Calculated properties

According to PET-OMat-S (machine-learned potential), Pt3S4 [Fd-3m, No. 227] has a lowest optical phonon at the zone centre (negative if imaginary) of -31.62 cm⁻¹.
According to EAM (force field), L10 AgAu [P4/mmm, No. 123] (+3% uniaxial strain along [100], other dimensions held) has a lowest optical phonon at the zone centre (negative if imaginary) of 90.81 cm⁻¹.
According to SevenNet-0+D3(BJ) (machine-learned potential), CdHgTe2 [P-4m2] (-1% biaxial strain in the (100) plane) has a lowest optical phonon at the zone centre (negative if imaginary) of 16.61 cm⁻¹.
At the PET-OMAD-S (machine-learned potential) level, Ge4Nb2TaW [R3m, No. 160] shows a lowest optical phonon at the zone centre (negative if imaginary) of 64.86 cm⁻¹.
According to r2SCAN, BrClLi2 [P3m1, No. 156] has a lowest optical phonon at the zone centre (negative if imaginary) of 60.40 cm⁻¹ and a mean electronic relative permittivity of 2.534.
According to PBEsol, B3Ca3LiMgN6 [R-3m, No. 166] (+3.6% biaxial strain in the (0001) plane) has a lowest optical phonon at the zone centre (negative if imaginary) of 87.59 cm⁻¹, a mean electronic relative permittivity of 4.534, a long-wavelength refractive index (mean over directions) of 2.129 and a birefringence (extraordinary less ordinary index) of -0.034.
At the rSCAN level, a sheet of S2W shows a lowest optical phonon at the zone centre (negative if imaginary) of 296.1 cm⁻¹.
At the PBEsol level, O6PbSrTiZr [Pmm2, No. 25] shows a lowest optical phonon at the zone centre (negative if imaginary) of 26.97 cm⁻¹.
At the PET-OMat-S+D3(BJ) (machine-learned potential) level, argutite (GeO2) (+1% uniaxial strain along [001]) shows a lowest optical phonon at the zone centre (negative if imaginary) of 130.5 cm⁻¹.
At the PET-OMAD-S (machine-learned potential) level, MgAgHgSn [F-43m] shows a lowest optical phonon at the zone centre (negative if imaginary) of 63.44 cm⁻¹.
At the PBE+D3(BJ) level, Ga4SSe2Te [R3m, No. 160] shows a lowest optical phonon at the zone centre (negative if imaginary) of 20.70 cm⁻¹.
At the PET-OMAD-S (machine-learned potential) level, Ba2NbO6Y [Fm-3m, No. 225] (+5.4% shear strain between [110] and [001]) shows a lowest optical phonon at the zone centre (negative if imaginary) of 47.16 cm⁻¹.
According to PBEsol, NbP2Ta [Pc, No. 7] (+1% biaxial strain in the (001) plane) has a lowest optical phonon at the zone centre (negative if imaginary) of 134.2 cm⁻¹.
According to MACE-MPA-0 (machine-learned potential), Mo3Ni [P2/m, No. 10] has a lowest optical phonon at the zone centre (negative if imaginary) of 55.23 cm⁻¹.
According to PBE, H4Li2Pd [I4/mmm, No. 139] (-1.5% biaxial strain in the (001) plane) has a lowest optical phonon at the zone centre (negative if imaginary) of 214.7 cm⁻¹ and a mean electronic relative permittivity of 4.904.
At the PET-MAD-S 1.6 (machine-learned potential) level, Ge2SeTe [P4/mmm] (at 0.5 GPa) shows a lowest optical phonon at the zone centre (negative if imaginary) of -127.6 cm⁻¹.
At the PBE level, Al2AsP [P3m1, No. 156] (+2.4% biaxial strain in the (0001) plane) shows a lowest optical phonon at the zone centre (negative if imaginary) of 89.03 cm⁻¹ and a mean electronic relative permittivity of 8.955.
At the PBE level, Ba2O6SnTi [Amm2, No. 38] (on the lattice of Pb2SnTiO6) shows a lowest optical phonon at the zone centre (negative if imaginary) of 92.42 cm⁻¹ and a mean electronic relative permittivity of 4.968.
At the r2SCAN level, S3W [Pm-3m, No. 221] (+3% biaxial strain in the (001) plane) (remark: doubtful) shows a lowest optical phonon at the zone centre (negative if imaginary) of -147.1 cm⁻¹.
At the r2SCAN level, CHfNTi [P4/mmm, No. 123] (+1.6% uniaxial strain along [001]) shows a lowest optical phonon at the zone centre (negative if imaginary) of 216.2 cm⁻¹.
At the PBEsol level, YYbAl2O6 [P-3m1] shows a lowest optical phonon at the zone centre (negative if imaginary) of 96.58 cm⁻¹, a mean electronic relative permittivity of 3.811, a long-wavelength refractive index (mean over directions) of 1.952 and a birefringence (extraordinary less ordinary index) of -0.046.
At the AM05 level, CuAu-I ordered InGaAs2 [P-4m2] (+1.5% uniaxial strain along [110]) shows a lowest optical phonon at the zone centre (negative if imaginary) of 61.11 cm⁻¹.
According to PBE, wurtzite InAs [P63mc] has a lowest optical phonon at the zone centre (negative if imaginary) of 37.61 cm⁻¹.
At the PET-MAD-S 1.6 (machine-learned potential) level, B11 AgTi (-0.75% uniaxial strain along [100]) shows a lowest optical phonon at the zone centre (negative if imaginary) of 95.73 cm⁻¹.
At the PET-OMat-S+D3(BJ) (machine-learned potential) level, SSeZn2 [P-4m2, No. 115] (+2.4% biaxial strain in the (110) plane, other dimensions held) shows a lowest optical phonon at the zone centre (negative if imaginary) of 78.86 cm⁻¹.
At the PBEsol level, AlGa2Sb3 [P3m1, No. 156] (-1% biaxial strain in the (10-10) plane) shows a lowest optical phonon at the zone centre (negative if imaginary) of 27.60 cm⁻¹.
At the LDA level, KO3RbSn2 [R-3m, No. 166] (-0.8% biaxial strain in the (0001) plane) shows a lowest optical phonon at the zone centre (negative if imaginary) of -99.76 cm⁻¹.
According to r2SCAN, GeSn5N8 [I-4] has a lowest optical phonon at the zone centre (negative if imaginary) of 84.38 cm⁻¹.
At the PBE level, LaO6Sc3 [R3, No. 146] shows a lowest optical phonon at the zone centre (negative if imaginary) of 112.4 cm⁻¹.
According to PET-OMat-S (machine-learned potential), Hf2Pt2S7Se [Cm] has a lowest optical phonon at the zone centre (negative if imaginary) of 52.65 cm⁻¹.
According to LDA, GaAlAs2 [P-4m2] (on the lattice of GaAlP2) has a lowest optical phonon at the zone centre (negative if imaginary) of 56.81 cm⁻¹.
At the SevenNet-0 (machine-learned potential) level, WNb2CrN4 [P-3m1] (remark: not the ground state) shows a lowest optical phonon at the zone centre (negative if imaginary) of -136.9 cm⁻¹.